HSE06 gives O-site Cl complexed with O-site Cl (Cl_O–Cl_O) in cuprite Cu₂O (charge-state-specific ground-state geometry) (remark: the supercell may bias an open shell's anisotropy; it may have changed its form; not checked against measurements) a formation energy change ΔE_form at the VBM for defect charge +1 and a +1.5% hydrostatic change in cell volume of -183 meV and a change in defect formation energy at +2% biaxial strain in the (001) plane, most favorable orientation, charge state +1, Fermi level at the VBM of 22 meV.